Computed values

Within r²SCAN+rVV10, CuZn3AlS5 (P1) is found to have an enthalpy of formation of -1.0 eV atom⁻¹.